First-principles data

[DFT (r2SCAN)] low-density a-InGaZnO₄ model with ρ = 5.24 g·cm⁻³, Zn atom (bonded to 4 O; 3.71 Å from the defect) at an O vacancy (charge 0; the missing O was bonded to 2 Ga and 1 Zn; nearest metals Ga at 1.5 Å, Ga at 1.6 Å, Zn at 1.9 Å, Zn at 3.1 Å and Ga at 3.7 Å) (remark: such values missed their lab check; a learned potential made the glass): quadrupole coupling C_Q of ⁶⁷Zn = 26.4 MHz, field-gradient asymmetry η = 0.88